Calculated properties

At the PBEsol level, a S substitutional on P in BaCd2P2 (P-3m1, no. 164) (site fraction 1/12) shows a substitution energy of -0.41 eV. At the PET-OMAD-S (machine-learned potential) level, HfZrTi2Ge4Si4 (C2) shows a shear modulus (Hill average) of 85.99 GPa, a Young's modulus (Hill average) of 209.2 GPa, a highest zone-centre vibration of the computed cell of 365.4 cm⁻¹, an energy of mixing from HfTiGe2Si2 and ZrTiGe2Si2 in the C2 structure of -0.270 meV/atom, a Poisson's ratio (Hill average) of 0.216 and a longitudinal speed of sound in a polycrystal of 5.932 km/s. According to PBE, the (110) face of Ni2MnIn (Fm-3m, no. 225) (film thickness 4.3 Å) has a surface energy of 1.27 J/m2. According to rev-vdW-DF2, an isolated sheet of α-GeS (1-layer-thick film) has a hole mass (harmonic mean over directions) of 0.328 m_e. According to GFN1-xTB (tight binding), Ga2Al2NAs2P (Cm) has an energy of mixing from Ga2Al2NP3 and Ga2Al2NAs3 in the Cm structure of -10.05 meV/atom. At the PBEsol level, the (110) face of NbP (I4_1md, no. 109) (film thickness 7.0 Å) shows a work function of 3.98 eV. At the vdW-DF-cx level, the (110) face of zinc-blende Si0.5Ge0.5 (5.9 Å thick hydrogen-passivated film) shows a surface energy relative to the bulk and H2 molecules of 0.297 J/m². According to HSE06@PBE, an isolated sheet of HgGeBr6 has a calculated band gap of 2.48 eV. According to PBE, TiVO4 (I-4m2, no. 119) has a net moment of 0.17 μB/atom. According to PBE+D3, a sheet of As2Se3 (P21/c) (3 layers) has an ionization energy of 5.09 eV. At the PBEsol level, Ga2Al4AsP2Sb3 (Pm, no. 6) shows a mean electron mass of 0.11 m_e. According to PBE, the (100) surface of SiSn (Pmm2) (10.7 Å film, hydrogen-capped) has a surface energy relative to the bulk and H2 molecules of 0.201 J/m². At the PBEsol level, the (11-20) face of PbAs2O6 (P-31m, no. 162) (film thickness 7.5 Å) shows an ionization energy of 7.21 eV. According to r2SCAN, an Au substitutional on Zn (site 1 of 2) in CdZn2Te3 (P3m1, no. 156) (site fraction 1/8) has a calculated widest gap near the Fermi level of 1.086 eV and a calculated gap between filled and empty levels of 0.000 eV. At the HSE03 level, the (111) surface of Cu2O (Pn-3m) (5.0 Å film) shows an electron affinity of 4.23 eV. Experiment gives Cu2O (Pn-3m) an electron affinity of 3.1 eV (approximate value). At the PBE+D2 level, S substituting for N in Sc3NTe3 (P-62m) (1 in 4) (remark: doubtful: it includes the strain energy of another functional's geometry) shows a substitution energy of 0.54 eV. At the LDA level, PtCuAl4 (R-3m, no. 166) shows a density of states within about 0.4 eV of the Fermi level of 0.344 states/eV per atom. At the HSE06@PBE level, the (010) surface of HfZrO4 (P21/m) (3.6 Å film) shows an electron affinity of 1.82 eV. At the MACE-MPA-0 (machine-learned potential) level, Fe3WCo2Ni2 (Cmm2, no. 35) shows a volume of 11.7 Å³/atom. At the PET-OMat-S (machine-learned potential) level, CaY2Te3Se (Pm, no. 6) shows a volume of 33.1 Å³/atom. At the PBE level, PdNiGeSi (Pmn2_1, no. 31) shows a density of states within about 0.4 eV of the Fermi level of 0.297 states/eV per atom. At the r2SCAN level, As substituting for Te (next to 3 Cd and 1 Hg) in Cd2HgSeTe2 (P3m1) (25% As) shows a lattice constant a of 4.449 Å, a lattice constant c of 11.15 Å, a mean distance from the doped site to its 4 nearest neighbours of 2.635 Å and a change in volume per atom of -4.006 %. According to vdW-DF2, the (311) face of NiSi2 (Fm-3m, no. 225) (film thickness 8.1 Å) (remark: doubtful: it includes the strain energy of another functional's geometry) has a surface energy of 0.74 J/m2. According to PBE, the (001) face of cubic ZrOS (film thickness 8.6 Å) has a mean distance to the nearest neighbour of 2.172 Å, a distance between the film's outermost nuclei of 7.054 Å and a shortest distance between two atoms of 1.910 Å.